First-principles data

Calculations on Na2Sb(SO4)F3 (space group Cmce) with r2SCAN yield an average Bader charge of Na of 0.91 e, an average Bader charge of Sb of 2.19 e, an average Bader charge of S of 4.07 e, an average Bader charge of O of -1.44 e and an average Bader charge of F of -0.77 e. Calculations on MgTa2N4 (space group Cmcm) with r2SCAN yield a per-atom electron population of the occupied Ta(5d) states of 2.7, a VBM-referenced center of mass of the occupied Ta 5d partial DOS of -4.06 eV, a per-atom electron population of the occupied N(2p) states of 4.3 and a VBM-referenced center of mass of the occupied N 2p partial DOS of -3.06 eV. With r²SCAN+rVV10, we obtain for KPHSe3 (space group C2/m) an average Bader charge of K of 0.84 e, an average Bader charge of P of 0.45 e, an average Bader charge of H of 0.14 e and an average Bader charge of Se of -0.48 e. Calculations on Y2Fe2Sn2C (space group C2/m) with r2SCAN (remark: metallic, and in good metals electrons carry most of the heat) yield a K/μ of 2.05, a longitudinal sound velocity of 4.73 km s⁻¹, a transverse wave speed cT of 2.57 km s⁻¹, an average sound velocity of 2.87 km s⁻¹, a ΘD of 319 K and a minimum lattice thermal conductivity κ_min of 0.77 W m⁻¹ K⁻¹. With r2SCAN, we obtain for YCo3Ga2 (space group Cmmm) a density of states at the Fermi energy of 0.33 per eV per atom. With r2SCAN, we obtain for Zr4GaSi (space group I422) a formation energy per atom of -0.68 eV atom⁻¹. With r2SCAN, we obtain for Co2Ni2Ir5 (space group C2/m) a magnetic moment per atom of 0.77 μ_B/atom. With r²SCAN+rVV10, we obtain for C15H14Cl2N2O2 (space group P-1) a VB1–VB2 splitting of 0.15 eV. Calculations on AuZn5 (space group Cm) with r2SCAN yield a 450 nm reflectance of 76 %, a 550 nm reflectance of 72 %, a 633 nm reflectance of 71 % and a 650 nm reflectance of 71 %. With r2SCAN, we obtain for ω-phase FeCu2Al7 a Fe 3d contribution to N(EF) in states per eV per Fe atom of 0.49, a Cu 3d contribution to N(EF) in states per eV per Cu atom of 0.059 and an Al 3p contribution to N(EF) in states per eV per Al atom of 0.17. With r2SCAN, we obtain for Mg2NiP (space group Amm2) an absorptive part of the interband relative permittivity at 0.5 eV of 9.1, an absorptive part of the interband relative permittivity at 0.75 eV of 41, an absorptive part of the interband relative permittivity at 1 eV of 39, an absorptive part of the interband relative permittivity at 1.25 eV of 22, an absorptive part of the interband relative permittivity at 1.5 eV of 17 and an absorptive part of the interband relative permittivity at 2 eV of 11. With r²SCAN + SOC, we obtain for Mg3SnTe4 (space group I-42m) a spin-orbit-induced spin splitting in the valence band of 32 meV and a conduction-band spin splitting of 0.00 meV. Calculations on BaSrMgTe3 (space group Pnma) with r²SCAN+rVV10 yield a convex hull distance ΔE_hull of 31 meV per atom, a cohesive energy (E_coh) of 3.95 eV atom⁻¹, a mass per unit volume of 4.95 g/cc and a formation energy per atom including spin-orbit coupling of -1.692 eV atom⁻¹. With r2SCAN, we obtain for Sc3RuAl3Ge2 (space group P-62m) a bare plasma frequency ωpl of 1.94 eV, a square root of the mean-square Fermi velocity of 3.36 ×10⁵ m/s, a bulk resistivity × electron mean free path of 44.7 ×10⁻¹⁶ Ω m², a minimum plasma frequency of 1.66 eV, a Drude plasma energy (maximum over directions) of 2.41 eV and a product of bulk resistivity and mean free path (ρ0λ) along the optimal axis of 29.0 ×10⁻¹⁶ Ω m². When AgAlP2Se6 (monoclinic) is measured, the band gap is 2.42 eV. With GW (G0W0 from r²SCAN), we obtain for AgAlP2Se6 (space group C2) a calculated minimum vertical gap between the valence and conduction bands of 2.45 eV, a Z(VBM) of 0.77, a quasiparticle residue at the bottom of the conduction band of 0.79, a calculated band gap including spin-orbit coupling of 2.17 eV and a calculated minimum direct band gap with spin-orbit coupling of 2.42 eV. With r2SCAN, we obtain for V2MnGa2 (space group C2/m) a magnetic moment per atom of 0.00 μ_B/atom.